## Hf4Pt4AlInSb2 [I-4]
DFT-LDA results
remark: doubtful: it includes the strain energy of another functional's geometry
E_f: -0.97 eV per atom

## YGeNO2 [I212121], constrained to the YTiNO2 lattice
HSE06 hybrid DFT results
calculated bandgap energy: 1.82 eV

## ScTlF6 [R-3], constrained to the InTlF6 lattice
r2SCAN meta-GGA results
calculated smallest direct gap: 4.708 eV

## CaSbSe3 [R-3], constrained to the CaSbS3 lattice
N12 results
electron band mass: 0.57 m_0

## TaTiCo6 [Pmm2]
r2SCAN meta-GGA results
remark: doubtful
volumetric mass density: 10.02 g cm⁻³
average nearest-neighbor distance ⟨dNN⟩: 2.423 Å
a-axis length: 4.173 Å
b lattice parameter: 4.938 Å
c: 4.685 Å
⟨dNN⟩ (Ti site, 12-fold coordination): 2.606 Å

## Fe2Ni9Cu [P4/mmm]
r2SCAN meta-GGA results
volume: 10.8 Å³/atom

## GeO2 [P63/mmc]
GGA-PBEsol results
remark: doubtful
hole effective mass (harmonic mean over directions): 2.038 m_0

## Ag2ZnGeS2Se2 [Fmm2], on the lattice of Ag2CdGeS2Se2
evGW0@r2SCAN results
calculated smallest direct gap: 0.875 eV

## Sc4CdCu2Zn [R-3m], (0001) in-plane biaxial strain of +1.5%
PET-OMat-S (machine-learned potential) results
volume: 19.3 Å³/atom

## HfNb5VN7 [I4mm]
MACE-MPA-0 (machine-learned potential) results
E_f: -1.09 eV per atom

## C6Al2Cl10N2S4 [P-1], P = 1.5 GPa
DFT-LDA results
calculated bandgap energy: 0.78 eV

## PbAl2S4 [I422]
GGA-PBEsol results
calculated bandgap energy: 2.09 eV

## B1 thallous chloride, (110) in-plane biaxial strain of +1%
GGA-PBEsol results
strain energy per atom: 0.533 meV/atom
average of the two in-plane principal stresses (tension taken as positive): 0.306 GPa

## Mg3S2Se [P63mc], at 2 GPa
r2SCAN meta-GGA results
median energy of optical excitations: 7.505 eV

## CaInAlF6 [P312]
PET-MAD-S 1.6 (machine-learned potential) results
shear modulus (VRH average): 7.96 GPa
VRH Young's modulus: 22.28 GPa
C11: 70.26 GPa
C12: 58.29 GPa
C13: 24.82 GPa
C33: 32.03 GPa

## SrAu2GeO4 [I222], -3% uniaxial strain along [010]
revPBE0 results
calculated bandgap energy: 2.01 eV

## calcium bromide chloride (CaBrCl) [Cmmm]
rev-vdW-DF2 results
remark: without LO-TO splitting
ω_max(Γ): 236 cm-1

## ordered Sn0.5Si2.5N4 [Pm], [010]–[001] shear strain: +2.25%
DD-RSH-CAM results
remark: doubtful: differences from other cells or methods may come from unequal k-meshes, smearings or other settings
calculated bandgap energy: 5.49 eV

## NbPd3Ge2 [P63/mmc]
GGA-PBEsol results
volume: 15.2 Å³/atom

## 4H-SnS2 [P63mc], -1% uniaxial strain along [11-20]
r2SCAN+D3(BJ) results
volume: 22.9 Å³/atom

## HfFeAl5 [P4/mmm], (110) in-plane biaxial strain of -1.2%
HSE06 hybrid DFT results
remark: doubtful: the average over energy may be far from the value at the Fermi level itself, and can even change the other way
DOS within ~0.2 eV of EF: 0.281 states/eV per atom

## Au2GaSn2 [Cmc21], uniaxially strained by -1.2% along [010]
GGA-PBEsol results
DOS within ~0.2 eV of EF: 0.259 states/eV per atom
strain energy per atom: 0.578 meV/atom
tension-positive uniaxial stress: -0.768 GPa

## Ca2PdCuP2 [P-6m2], (0001) in-plane biaxial strain of +2%
DFT-LDA results
DOS within ~0.2 eV of EF: 0.339 states/eV per atom
strain energy per atom: 11.74 meV/atom
average of the two in-plane principal stresses (tension taken as positive): 4.880 GPa

## CaBe2Ge2-type YIr2Si2, uniaxially strained by -1.2% along [001]
r2SCAN meta-GGA results
DOS within ~0.2 eV of EF: 0.458 states/eV per atom
strain energy per atom: 1.569 meV/atom
tension-positive uniaxial stress: -2.410 GPa